{"compound": "layered hexagonal (held flat) AlN with Zr on 6.25% of the cation sites and compensating vacancies on 2.08% of the cation sites", "system": "clamped to the wurtzite phase's (0001) plane at -1% biaxial strain, one quasi-random Al44Zr3N48 cell", "method": "HSE06 on r²SCAN+rVV10 geometries", "remark": "not checked against measurements", "valence band maximum relative to that of the wurtzite film, aligned at the anions [eV]": 0.26, "lowest unoccupied level with respect to that of the wurtzite film, using the anions for alignment [eV]": 0.14}
{"compound": "layered hexagonal (held flat) ZnO with Be on 8.33% of the cation sites", "system": "clamped to the wurtzite phase's (0001) plane at +2% biaxial strain, one quasi-random Zn44Be4O48 cell", "method": "HSE06 on r²SCAN+rVV10 geometries", "remark": "not checked against measurements", "valence band maximum relative to that of the wurtzite film, aligned at the anions [eV]": 0.13, "lowest unoccupied level with respect to that of the wurtzite film, using the anions for alignment [eV]": 0.34}